Calculated properties

HISS predicts that a sheet of NbPo2H (space group R3m) (1 layer) has an ionization potential of 4.82 eV. WC gives the (100) surface of NaCaClBr2 (space group Cmcm) (8.2 Å film) an ionization potential of 6.22 eV.